First-principles data

formula & space group & system & functional & remark & isotropic hyperfine coupling constant of ⁵⁹Co [MHz] & axial hyperfine interaction constant b for Co-59 (A∥ = a + 2b) [MHz] \\
\hline
monoclinic HfO2 & P21/c & Co on Hf's site, charge +2, spin 3/2, about C1 symmetry, nucleus: Co with 6 O at 1.84 to 1.97 Å, part of the defect and with the most spin & r²SCAN on HSE06 geometries & transition-metal guests' couplings missed their lab check; a lower, rearranged state exists; the ground state is unsure; the orbital term is left out, and may be large; in a test radical the isotropic part was over 25% off the all-electron value & -51.6 & -46.8 \\
monoclinic indium gallium zinc oxide (InGaZnO$_{4}$) & P2/m & cobalt replacing gallium, Ga and Zn ordered in rows, charge 0, spin 2, about Cs symmetry, nucleus: Co with 5 O at 1.87 to 2.16 Å, part of the defect and with the most spin & PBEsol on HSE06 geometries & transition-metal guests' couplings missed their lab check; the orbital term is left out, and may be large & -117 & 37.4 \\